Computed values

## bare (110) face of RuAl, surface Ru atom (bonded to 6 Al and 4 Ru, and to 2 C of the adsorbate; 0.2 Å above the adsorbate-free surface's top heavy atom; one of 2 alike) beside intact adsorbed pyridine, θ = 1.00 nm⁻²
r2SCAN+rVV10 results
shortest bond length Ru-Al: 2.57 Å
longest bond length Ru-Al: 2.73 Å
shortest bond length Ru-Ru: 2.97 Å
longest bond length Ru-Ru: 3.11 Å
shortest bond length Ru-C (to the adsorbate): 2.18 Å
longest bond length Ru-C (to the adsorbate): 2.34 Å